Calculated properties

When Co substituting for Al in wurtzite AlN (in the growth that favours it most, with chemical potentials relative to the elements of 0 eV for Co and -2.23 eV for Al) is calculated with r2SCAN with HSE06 band edges (remark: not checked against measurements), the formation energy (charge +2, Fermi level at VBM) is 0.77 eV, the formation energy (charge +1, Fermi level at VBM) is 1.29 eV, the formation energy (charge 0, Fermi level at VBM) is 2.48 eV, the formation energy (charge -1, Fermi level at VBM) is 4.96 eV, the formation energy (charge -2, Fermi level at VBM) is 10.33 eV and the energy of defect formation with the Fermi level at the gap centre is 2.16 eV.
We ran PBE0-D3(BJ)//ωB97X-D3(BJ) on dissociative ionization of gas-phase CHBr<sub>2</sub> by electron impact to give CBr<sub>2</sub>⁺ + H + 2e⁻ (remark: not checked against measurements) and found that its 0 K thermochemical threshold energy is 12.45 eV.
When wurtzite Al0.67Sc0.33N with La on 12.5% of the cation sites (stress-free, one quasi-random Al26Sc16La6N48 cell) is calculated with GGA-PBEsol (remark: the same calculation in r2SCAN+rVV10 missed its lab check), the thickness-extensional coupling factor squared, k_t² is 16.5 %.
We ran r²SCAN on substitutional Sb on the Si sublattice at the Σ5 (210)/[001] STGB in fluorite NiSi<sub>2</sub> (most stable site, one solute atom per 1.30 nm²) and found that its r<sub>min</sub>(Sb–Ni) measured from the solute is 2.55 Å, its r<sub>min</sub>(Sb–Si) measured from the solute is 2.64 Å, its net atomic charge of the Sb solute (Bader) is 0.32 e and its Sb solute Voronoi volume is 18.9 Å³.
We ran HSE on an O vacancy near the interface of amorphous HfO2 on amorphous Al2O3 (0.5 Å into the amorphous Al2O3 from interface 2, at a site bonded to 2 Al + 1 Hf) (remark: one site in one model; a metastable level; the glass itself may hold the carrier; this method missed its lab check) and found that its thermodynamic charge-state transition energy (-1/-2) measured from the valence band top of amorphous Al<sub>2</sub>O<sub>3</sub> is 4.66 eV and its E<sub>c</sub> − E(-1/-2), amorphous Al<sub>2</sub>O<sub>3</sub> is 0.78 eV.
We ran HSE06 on r2SCAN geometries on cadmium-doped InP (F-43m) with a dopant concentration of 6.1×10²⁰ atoms/cm³ (3.12% of the indium replaced) (periodic array of neutral dopants, at the undoped r2SCAN+rVV10 lattice, no spin-orbit coupling) (remark: this method missed its lab check) and found that its BM shift (undoped host, RBA, same hole density p) is 0.337 eV, its optical effective mass m*<sub>opt</sub> (undoped host, rigid bands, same hole concentration) is 0.496 mₑ and its ħω_p (unscreened, undoped host in the RBA, equal hole density) is 1.31 eV.
We ran rev-vdW-DF2 on the Langmuir–Hinshelwood step RuOF<sub>4</sub>* + AlH<sub>3</sub>* → AlH<sub>3</sub>F* + RuOF<sub>3</sub>* on Ru(0001) (remark: this method missed its lab check) and found that its reaction barrier referenced to the separately adsorbed reactants is 0.11 eV.
When the gas-phase ion-pair formation e⁻ + Ni(CO)2(NCMe) → Ni(CO)(NCMe)⁻ + CO⁺ + e⁻ (NCMe: acetonitrile) is calculated with ωB97M-V//ωB97X-D3(BJ) (remark: not checked against measurements; the double hybrid and the other functionals disagree), the 0 K thermochemical threshold energy is 15.09 eV.
When the etch step *CoBr + *Br → CoBr2(g) (the Co is an adatom, and takes Br from the terrace) on Co(0001) bearing 1.2 terrace Br per nm² (0.84 nm² cell) is calculated with RPBE//r2SCAN+rVV10 (remark: not checked against measurements; a higher saddle may lie on the way; the open-shell product is less sure; the saddle may be that of another motion), the overall activation energy with desorption included, taken as the largest climb from any state to a later one is 2.00 eV.
We ran r2SCAN+rVV10 on Ta(NMe2)5 adsorbed on hydroxylated monoclinic HfO2(-111), with 2.3 terminal OH and 2.3 bridging OH per nm² (coverage 0.76 per nm², intact) (remark: not checked against measurements; at best metastable, as a reacted form is lower in r2SCAN+rVV10) and found that its E<sub>slab</sub>+ads − E<sub>slab</sub> − E<sub>ads</sub>,free is -1.55 eV.
We ran DD-RSH-CAM on La substituting for Si in 4H-SiC in No. 186 (on the 2a site with 4 C neighbours at a mean 1.88 Å) (remark: this method missed its lab check) and found that its highest stable charge q is 2 e and its minimum stable charge q<sub>min</sub> is -1 e.
When heavily Sb-doped 4H-SiC (P6_3mc) with 6.25% substitution on the C sublattice (3.0×10²¹ cm⁻³) (periodic array of neutral dopants, site beside 4 Si (hexagonal), at the undoped r2SCAN lattice, site symmetry 3m, no spin-orbit coupling) is calculated with HSE06 on r2SCAN geometries (remark: not checked against measurements; another form is close in energy, and other methods may prefer it), the magnetic moment per dopant atom is 0.78 μB, the μ(Sb) is 0.07 μB and the magnetic moment μ<sub>NN</sub> on the neighbors of Sb is 0.13 μB.
We ran HSE on a defect pair of a Cu interstitial and B substituting for Si in α-quartz SiO<sub>2</sub> (charge -1, spin 1/2, about C2 symmetry, nucleus: O with 2 Si at 1.60 to 1.71 Å, 2.57 Å from the atom with the most spin, mean of 2 alike) (remark: this charge is never the stable one) and found that its isotropic ¹⁷O hyperfine constant A<sub>iso</sub> is -117 MHz, its anisotropic ¹⁷O hyperfine coupling constant b (A∥ = a + 2b) is -24.1 MHz, its oxygen-17 quadrupole coupling constant (QCC) is -4.54 MHz, its EFG asymmetry parameter η is 0.48, its Voronoi spin population of the atom is 0.152 electrons and its integrated s spin density inside the atomic PAW sphere is 0.013 electrons.
When the Al–N bond-breaking reaction of the AlN model cluster Al(OH)<sub>2</sub>(H<sub>2</sub>O)-NHAl(OH)<sub>2</sub>(H<sub>2</sub>O) with AcOH in water (3 further explicit waters, etchant at 1 mol/L, a path on which the metal first binds the new group) is calculated with ωB97M-V/C-PCM//B3LYP-D4 (remark: this method missed its lab check; the change with temperature is unreliable; the metal has fewer neighbors than in many solids, so may react far more easily than its film; the metal may hold too few waters; ωB97M-V's barriers on metals are below measured ones; forms with a further bridge, which can be much lower, were left out), the decadic logarithm of the Eyring–Polanyi rate per bond in s⁻¹ at 80 °C with etchant at 1 mol dm⁻³ is 5.6.
We ran PBEsol (partly with r2SCAN force constants) + T-matrix and Boltzmann transport on Hf substituting for Al in alpha-Al<sub>2</sub>O<sub>3</sub> in No. 167 (charge +1, no free-carrier scattering, 1e20 defects/cm³, averaged over directions) (remark: the same calculation in r2SCAN missed its lab check on dopants that give free carriers; the defect's scattering is probably a little low; may not be converged in the phonon mesh) and found that its κ<sub>L</sub> (300 K, defect IFC perturbation only) is 31.4 W/mK.
When the reaction H* + H* → H2(g) (recombinative desorption) at the two atoms of one dimer (Si-H and Si-H) on otherwise clean 2×1-reconstructed Si(001) with one Ga atom at the closest like top site that shares no bond with the site (2.36 nm² cell) is calculated with transition-state theory on RPBE//r2SCAN+rVV10 (remark: r2SCAN+rVV10 missed its lab check on barriers), the log10(k/s⁻¹) at 400 °C is -4.1, the log10(k/s⁻¹) at 600 °C is -0.1, the log10(k/s⁻¹) at 800 °C is 2.5 and the log10(k/s⁻¹) at 1000 °C is 4.2.
We ran LAK on r2SCAN geometries on an O atom (bonded to 1 In and 2 Ga at 1.88 to 2.15 Å) in a-InGaZnO<sub>4</sub> obtained at a quenching rate of 270 K ps⁻¹ (defect-free, quenched sample 4) (remark: such values missed their lab check; a learned potential made the glass; the sign means little, as η is near 1) and found that its C_Q(¹⁷O) is 5.00 MHz.
We ran PBEsol on HSE06 geometries on a defect pair of a H interstitial and an Ag substitutional in Si-I (charge +1, spin 1/2, about C1 symmetry, nucleus: H with 1 Si at 1.55 Å and 1 Ag at 1.77 Å, part of the defect, 2.97 Å from the atom with the most spin) and found that its ¹H Fermi contact coupling is -4.43 MHz, its electron–nuclear dipolar coupling A<sub>dip</sub> of ¹H (A∥ = A<sub>iso</sub> + 2A_dip) is 2.14 MHz and its Voronoi spin population of the atom is 0.023 electrons.
We ran CCSD(T)//ωB97X-D3(BJ) on Cl⁻ formation from gaseous SnF<sub>3</sub>Cl by electron-induced ion-pair dissociation, leaving SnF<sub>3</sub>⁺ (remark: not checked against measurements) and found that its 0 K thermochemical threshold energy is 10.20 eV.
When the cleavage of the Si–N bond of the silicon nitride cluster model Si(NHSiH<sub>3</sub>)(NH<sub>2</sub>)<sub>2</sub>-NH<sub>2</sub> by H<sub>3</sub>PO<sub>4</sub> in aqueous solution (3 further explicit waters, etchant at 1 mol/L, associative path) is calculated with PBE0-D3(BJ)/SMD//B3LYP-D4 (remark: this method missed its lab check), the ΔG‡ of TS4 measured from the separated reactants (Si–O bond-forming step, 25 °C) is -32.1 kJ mol⁻¹, the ΔG(separated reactants → adduct Int4) at 25 °C is -106.1 kJ mol⁻¹, the G(TS5, Si–N cleavage) − G(separated reactants) at 25 °C is -65.1 kJ mol⁻¹ and the Gibbs energy ΔG of the post-reactive complex relative to the reactants at infinite separation (25 °C) is -122.5 kJ mol⁻¹.
We ran r²SCAN on F on O's site in bixbyite In2O3 in Ia-3 (charge +1, C1 symmetry, atom: the defect's F, with 4 In and 2 O as neighbours) and found that its ω<sub>E</sub> (stiffest axis, all other atoms clamped) is 368 cm⁻¹, its middle principal Einstein frequency of the atom with the rest of the lattice held fixed is 257 cm⁻¹ and its lowest principal Einstein frequency of the atom with the rest of the lattice held fixed is 231 cm⁻¹.
We ran r2SCAN with a full core hole on an O atom (neighbours Ga at 1.83 Å (which has 4 O), Ga at 1.87 Å (5 O), Ga at 1.96 Å (5 O)) in amorphous In-Ga-Zn oxide (In:Ga:Zn = 1:3:2) (defect-free, quenched sample 1, 1 eV broadening, energy scale calibrated to ZnO's measured peak) (remark: such values missed their lab check; a learned potential made the glass) and found that its O K-edge onset energy (σ = 0.25 Mb) is 532.77 eV, its O K-edge XAS centroid (528–548 eV) is 539.21 eV, its O K-edge NEXAFS peak position (1st of 2) is 534.8 eV and its absorption peak position E<sub>peak</sub> at the O K edge (peak 2 of 2) is 539.7 eV.
We ran optB86b-vdW on an R-type MoSe<sub>2</sub> homobilayer switching from AbA BcB to AbA CaC stacking by interlayer sliding (under a vertical pressure of 8 GPa, sites lettered from the bottom, anions in capitals) (remark: not checked against measurements) and found that its a (fixed at the monolayer value) is 3.291 Å, its change in the electrostatic potential offset (upper vacuum plateau minus lower) is 247.3 mV, its switchable 2D polarization (half the absolute change in out-of-plane dipole moment per unit area) is 1.095 pC/m, its monolayer C<sub>11</sub>^2D is 116.4 N/m and its monolayer C<sub>12</sub>^2D is 25.3 N/m.
We ran DFT-LDA on an antiparallel bilayer of WSe2 in AbA BaB stacking (sites lettered from the bottom, anions in capitals) (remark: not checked against measurements) and found that its valence band edge referenced to the upper vacuum level is -5.221 eV and its E<sub>CBM</sub> − E<sub>vac</sub> (top side) is -3.960 eV.